Computed values

* Ca2SnS4(100) slab in I-4: r²SCAN+rVV10 surface formation energy 0.28 J m⁻²
* VMo(111) slab in Fd-3m: r²SCAN surface formation energy 3.17 J m⁻²
* L10 NiPd(110) slab in P4/mmm: r²SCAN surface formation energy 1.92 J m⁻²
* Cr2Nb8O7 in I4/mmm, (101) surface, no spin: r²SCAN surface formation energy 2.26 J m⁻²
* Lu3RhO6(011) slab in P2_1/c: r²SCAN+rVV10 surface formation energy 2.00 J m⁻²
* RbBaHgSb(100) slab in P4/nmm: r²SCAN surface formation energy 0.35 J m⁻²
* Fe8Si in R-3, (5-4-13) surface: r²SCAN surface formation energy 2.57 J m⁻²
* GaSe(010) slab in Iba2: r²SCAN+rVV10 surface formation energy 0.38 J m⁻²